Calculated properties

We ran PBE0-D3(BJ)//ωB97X-D3(BJ) on the gas-phase oxidative addition Ru(Me-amd)2(CO) + CH3OH → RuH(Me-amd)2(CH3O)(CO) (Me-amd: N,N'-dimethylacetamidinate) (remark: the same calculation in ωB97M-V missed its lab check on transition metals' reaction enthalpies; the path may end in a higher isomer of the product) and found that its 298 K reaction enthalpy is 27.8 kJ/mol.
We ran PBE0-D3(BJ)//ωB97X-D3(BJ) on the gas-phase oxidative addition Rh(CH2CHCH2)(CO) + SiH2Cl2 → Rh(CH2CHCH2)(SiH2Cl)Cl(CO) (remark: the same calculation in ωB97M-V missed its lab check on transition metals' reaction enthalpies; an atom bridges the metal and another atom in the product) and found that its 298 K reaction enthalpy is -107.7 kJ/mol.
When the gas-phase ligand exchange Co(tmeda)Cl2 + Al(C2H5)3 → Co(tmeda)(C2H5)Cl + Al(C2H5)2Cl (tmeda: tetramethylethylenediamine) is calculated with r²SCAN-D4//ωB97X-D3(BJ) (remark: not checked against measurements), the 298 K reaction enthalpy is 17.0 kJ/mol.
We ran ωB97M-V//ωB97X-D3(BJ) on the gas-phase silylation Co(acac)2 + SiH2Cl2 → Co(SiHCl2)(acac) + Hacac (Hacac: acetylacetone (enol), acac: acetylacetonate) (remark: not checked against measurements) and found that its 298 K reaction enthalpy is 164.7 kJ/mol, its Gibbs free energy of the products relative to the reactants at 100 °C and 1 bar is 149.2 kJ/mol, its Gibbs free energy of the products relative to the reactants at 200 °C and 1 bar is 145.4 kJ/mol, its Gibbs free energy of the products relative to the reactants at 300 °C and 1 bar is 141.7 kJ/mol and its Gibbs free energy of the products relative to the reactants at 400 °C and 1 bar is 138.1 kJ/mol.
We ran ωB97M-V//ωB97X-D3(BJ) on the gas-phase abstraction Ru(dmbd)(CO)3 + F → Ru(CH3C(CH2)C(CH2)CH2)(CO)3 + HF (dmbd: 2,3-dimethylbutadiene) (remark: this method missed its lab check on transition metals' reaction enthalpies) and found that its 298 K reaction enthalpy is -170.0 kJ/mol, its Gibbs free energy of the products relative to the reactants at 100 °C and 1 bar is -178.3 kJ/mol, its Gibbs free energy of the products relative to the reactants at 200 °C and 1 bar is -180.8 kJ/mol, its Gibbs free energy of the products relative to the reactants at 300 °C and 1 bar is -183.4 kJ/mol and its Gibbs free energy of the products relative to the reactants at 400 °C and 1 bar is -186.0 kJ/mol.
When the homogeneous gas reaction in which ReCl5 and BH3 swap ligands to yield ReHCl4 and BH2Cl is calculated with PW6B95-D3(BJ)//ωB97X-D3(BJ) (remark: not checked against measurements; strong spin-orbit coupling is left out), the 298 K reaction enthalpy is -36.6 kJ/mol.
When the vapor-phase abstraction reaction of Ga(CH3)3 with fluorine atoms producing Ga(CH2)(CH3)2 and HF is calculated with r²SCAN-D4//ωB97X-D3(BJ), the 298 K reaction enthalpy is -157.6 kJ/mol.
We ran ωB97M-V//ωB97X-D3(BJ) on the protolytic elimination of HBr from Sc(CH3O)2Br + CH3OH to form Sc(CH3O)3 in the gas phase (remark: this method missed its lab check on transition metals' reaction enthalpies) and found that its 298 K reaction enthalpy is 48.5 kJ/mol, its Gibbs free energy of the products relative to the reactants at 100 °C and 1 bar is 50.9 kJ/mol, its Gibbs free energy of the products relative to the reactants at 200 °C and 1 bar is 52.0 kJ/mol, its Gibbs free energy of the products relative to the reactants at 300 °C and 1 bar is 53.1 kJ/mol and its Gibbs free energy of the products relative to the reactants at 400 °C and 1 bar is 54.2 kJ/mol.
We ran PW6B95-D3(BJ)//ωB97X-D3(BJ) on the gas-phase ligand exchange Al(CH3)2Cl + Al(N(CH3)2)3 → Al(N(CH3)2)(CH3)2 + Al(N(CH3)2)2Cl (remark: not checked against measurements) and found that its 298 K reaction enthalpy is -6.6 kJ/mol.
We ran CCSD(T)//ωB97X-D3(BJ) on the gas-phase ligand exchange WHCl4 + BH3 → WH2Cl3 + BH2Cl (remark: not checked against measurements; a structure keeps a stray imaginary mode; strong spin-orbit coupling is left out) and found that its 298 K reaction enthalpy is -25.7 kJ/mol.
When the protolytic elimination of HF from Hf(CH3O)3F + CH3OH to form Hf(CH3O)4 in the gas phase is calculated with r²SCAN-D4//ωB97X-D3(BJ) (remark: the same calculation in ωB97M-V missed its lab check on transition metals' reaction enthalpies), the 298 K reaction enthalpy is 51.2 kJ/mol.
When the gas-phase abstraction pathway from SiH3N(CH3)2 + CF3 to SiH3N(CH2)(CH3) + CHF3 is calculated with CCSD(T)//ωB97X-D3(BJ), the 298 K reaction enthalpy is -63.3 kJ/mol.
We ran r²SCAN-D4//ωB97X-D3(BJ) on the protolytic elimination of HCl from TaCl3I2 + HI to form TaCl2I3 in the gas phase (remark: the same calculation in ωB97M-V missed its lab check on transition metals' reaction enthalpies) and found that its 298 K reaction enthalpy is 15.4 kJ/mol.
We ran PBE0-D3(BJ)//ωB97X-D3(BJ) on the gas-phase protolysis MoOCl3I + HI → MoOCl2I2 + HCl (remark: the same calculation in ωB97M-V missed its lab check on transition metals' reaction enthalpies) and found that its 298 K reaction enthalpy is -4.0 kJ/mol.
When the gas-phase reaction CH2CCHNH2 → CHCCHNH2 + H is calculated with rev-vdW-DF2//PBE0-D3(BJ) (remark: not checked against measurements), the ΔH_298K of reaction is 355.0 kJ/mol.
When the protolytic ligand substitution of TaI5(g) with HN(CH3)2(g) that produces Ta(N(CH3)2)I4(g) and releases HI(g) is calculated with PBE0-D3(BJ)//ωB97X-D3(BJ) (remark: the same calculation in ωB97M-V missed its lab check on transition metals' reaction enthalpies), the 298 K reaction enthalpy is -7.2 kJ/mol.